Calculated properties

dissociation of adsorbed (CH3)2NNH2 into adsorbed CH3N(CH2)NH2 and H on CH2CHCH2-precovered Ir(111) (2.9 CH2CHCH2 per nm²), slab area 1.03 × 10⁻¹⁴ cm² per cell by r²SCAN+rVV10//rev-vdW-DF2 (remark: the same calculation in rev-vdW-DF2 missed its lab check on clean surfaces' barriers; the layer rearranges into a higher form than its reference, and a lower one may exist) -> forward barrier E_a,fwd, referenced to the adsorbed reactant 0.61 eV, transition-state energy relative to that on the clean surface, both referenced to the gas phase 0.66 eV